Simulation summary

Calculations on Ge4H11NO2Te (Pmn21) with r2SCAN+D3(BJ) yield a formation energy of -0.01 eV per atom.